* 4H-SiC (P63mc), Ni on C's site, 4H polytype, quasi-cubic (k) C site, charge +2, Ni relaxed off the site, like an interstitial beside a vacancy, no free-carrier scattering, 1e20 defects/cm³, 300 K, relaxation-time approximation: HSE06 (partly with r2SCAN force constants) + T-matrix and Boltzmann transport (remark: the same calculation in r2SCAN missed its lab check on dopants that give free carriers; the defect's scattering is probably a little low; from a small supercell, whose images affect the defect strongly) ν at 50% cumulative κ_L 2.1 THz, MFP below which phonons contribute 50% of the lattice thermal conductivity 1800 nm
* cubic diamond (C), Cd_C, within the relaxation time approximation at 300 K, 1 × 10^20 defects per cm^3, each with charge +1 and 3 unpaired electrons, no scattering by free carriers: PBEsol (partly with r2SCAN force constants) + T-matrix and Boltzmann transport (remark: the same calculation in r2SCAN missed its lab check on dopants that give free carriers; leaves out scattering by the defect's spin or reorientation; from a small supercell, whose images affect the defect strongly) ν at 50% cumulative κ_L 12 THz, MFP below which phonons contribute 50% of the lattice thermal conductivity 160 nm
* ZnInGaO4 (R3m), La on Zn's site, ordered model, charge +1, no free-carrier scattering, 1e20 defects/cm³, 300 K, relaxation-time approximation: PBEsol (partly with r2SCAN force constants) + T-matrix and Boltzmann transport (remark: the same calculation in r2SCAN missed its lab check on dopants that give free carriers; the defect's scattering is probably a little low; the real, disordered material conducts heat much less well) ν at 50% cumulative κ_L 1.3 THz, MFP below which phonons contribute 50% of the lattice thermal conductivity 80 nm
* wurtzite AlN (P63mc), Sr_Al, charge state -1, free-carrier scattering neglected, defect concentration 1 × 10²⁰ cm⁻³, T = 300 K, RTA: r2SCAN + T-matrix and Boltzmann transport (remark: this method missed its lab check on dopants that give free carriers; the defect's scattering is probably a little low) ν at 50% cumulative κ_L 6.0 THz, MFP below which phonons contribute 50% of the lattice thermal conductivity 60 nm